Computed values

r²SCAN predicts that a Na_Mg center (site 2 of 2) in Mg₃O₄Zn (C2/c) (1 in 12) (remark: doubtful: the moment doesn't fit the electron count, so bands are partly filled on this k-mesh) has a net spin magnetisation per cell of 0.870 μ_B and a largest local magnetic moment (spin contribution) of 0.166 μ_B.
r²SCAN gives a Vac_As⁰ center in AsF₅Fr₂O (I4mm) (36-atom cell) a net spin magnetisation per cell of 1 μ_B and a largest local magnetic moment (spin contribution) of 0.241 μ_B.
r²SCAN predicts that a Ni_Fe center in Fe₄MnO₈Zn (F-43m) (1 in 8) has a net spin magnetisation per cell of 46 μ_B and a largest local magnetic moment (spin contribution) of 4.081 μ_B.
r2SCAN+rVV10 gives an Iᵢ⁰ center in BaFeIO₆ (P312) (27-atom cell) (remark: not the ground state) a net spin magnetisation per cell of 14 μ_B and a largest local magnetic moment (spin contribution) of 3.938 μ_B.
HSE06 predicts that a Vac_Cl⁰ center (2-fold site) in potassium manganese chloride (I4/mcm) (30-atom cell) (remark: doubtful) has a net spin magnetisation per cell of 0.000 μ_B and a largest local magnetic moment (spin contribution) of 4.505 μ_B.
r²SCAN predicts that Si substituting for P (site 3 of 4) in Ga4Al3P7 (I-4m2) (14.3% Si) (remark: doubtful) has a net spin magnetisation per cell of 0.143 μ_B and a largest local magnetic moment (spin contribution) of 0.059 μ_B.
r2SCAN-L predicts that a Vac_Zr⁰ center in Hf₂Se₁₀SnZr₂ (P-3m1) (45-atom cell) (remark: doubtful: the moment doesn't fit the electron count, so bands are partly filled on this k-mesh) has a net spin magnetisation per cell of 2.224 μ_B and a largest local magnetic moment (spin contribution) of 0.246 μ_B.
PBEsol predicts that a Mo_Ta center in Ge₂O₈ScTa (I-4) (1 in 4) has a net spin magnetisation per cell of 1 μ_B and a largest local magnetic moment (spin contribution) of 0.625 μ_B.
LDA predicts that a neutral Ba vacancy in BaTiO3 (Pm) (30-atom cell) (remark: doubtful: the moment doesn't fit the electron count, so bands are partly filled on this k-mesh) has a net spin magnetisation per cell of 1.031 μ_B and a largest local magnetic moment (spin contribution) of 0.092 μ_B.
r²SCAN gives a Cu_Ti center in titania-II (1 in 8) a net spin magnetisation per cell of 1 μ_B and a largest local magnetic moment (spin contribution) of 0.525 μ_B.
r²SCAN predicts that Bi substituting for Se (site 1 of 3) in Ag3PSe4 (Pmn21) (1 in 16) (remark: doubtful) has a net spin magnetisation per cell of 1 μ_B and a largest local magnetic moment (spin contribution) of 0.272 μ_B.
rev-vdW-DF2 predicts that a Cu_Si center in CdI2-type silicon disulfide (1 in 9) (remark: doubtful) has a net spin magnetisation per cell of 0.090 μ_B and a largest local magnetic moment (spin contribution) of 0.023 μ_B.